baddeleyite (ZrO2), carbon dopant on an oxygen site adjacent to a magnesium dopant on a zirconium site, charge +1, spin 1/2, on the O site with 3 Zr at a mean 2.09 Å, about C1 symmetry, nucleus: Zr with 7 O at 2.10 to 2.20 Å, 3.36 Å from the atom with the most spin by PBEsol on HSE06 geometries (remark: this charge is never the stable one) -> quadrupole coupling eQVzz/h of ⁹¹Zr -29.9 MHz, net spin on the atom (in its Voronoi cell) 0.013 electrons